Calculated properties

PdAu2F6 (P-1) was studied in r²SCAN with spin–orbit coupling (remark: The undoped crystal's own electrons and holes change the coefficient by 10 μV/K or more up to 10²⁰ per cm³ at 600 K and up to 10²¹ at 900 K, and the second set's often at heavier doping and lower temperature too. Those values, of which some even have their sign reversed, hang on the gap, and on giving electrons and holes the same relaxation time. r2SCAN usually makes a gap too narrow. HSE06 gives these bands a gap of 1.90 eV; The holes are so heavy that they may hop rather than move in bands, which the calculation assumes), where its ratio of electrical conductivity to relaxation time at 300 K without doping equals 0.00034 ×10¹⁸ per Ω m s, its ratio of electrical conductivity to relaxation time at 600 K without doping equals 0.13 ×10¹⁸ per Ω m s and its ratio of electrical conductivity to relaxation time at 900 K without doping equals 1.0 ×10¹⁸ per Ω m s.